Ag₈In₇IrTe₈Se₈ [C2, monoclinic], (111̄)-oriented surface
functional: r²SCAN+rVV10
remark: perhaps lowered by a distortion
surface energy σ: 0.46 J/m^2

Hf₆C₅N [C2/m, monoclinic]
functional: PBEsol
K_0: 256 GPa

SrHgGe [P63mc]
functional: r2SCAN
V/N: 27.1 Å³/atom

SrMg₄Ag [Cmcm, orthorhombic]
functional: r2SCAN
volumetric mass density: 3.09 g/cm^3
energy above the lowest-energy combination of other phases: 53 meV per atom
atomization energy per atom: 2.01 eV atom⁻¹
density of states at the Fermi level: 0.61 per eV per atom

ordered W₀.₈₇₅Mo₀.₁₂₅ [R3̄m, rhombohedral]
functional: revTPSS
magnetization M: 0.00 Bohr magnetons per atom

CsBa2As5 [Cmc21], interstitial H
functional: r²SCAN+rVV10, against HSE06's band edges
ionization energy of the deepest defect level, measured from the nearer band edge: 0.31 eV
depth of the donor charge transition level from the CBM: 0.72 eV
E_A − E_V: 0.31 eV
formation energy of H_i⁺ at the VBM: 1.04 eV

MgNbOF₅·4H₂O [P2₁, monoclinic]
functional: r²SCAN+U+rVV10
theoretical minimum direct energy gap: 4.61 eV
theoretical fundamental gap including spin–orbit effects: 4.58 eV

Ti₆In₂O [C2/m, monoclinic], (221̄)-oriented surface
functional: r2SCAN
vacuum work function: 3.98 eV

Rh₁₆W₇O₄₄(ClO₄) [Fmmm, orthorhombic]
functional: r2SCAN
remark: the magnetic order is undecided
largest atomic magnetic moment: 0.25 Bohr magnetons
saturation magnetisation μ_0M_s: 0.03 T

BaTi2As2O [P4/mmm]
functional: r2SCAN
formation energy: -1.81 eV atom⁻¹

NbGaSi [Cmcm, orthorhombic], (010)-oriented surface
functional: r2SCAN
surface energy σ: 1.82 J/m^2

InSe [I4/mmm, tetragonal]
functional: r²SCAN+rVV10
V/N: 24.6 Å³/atom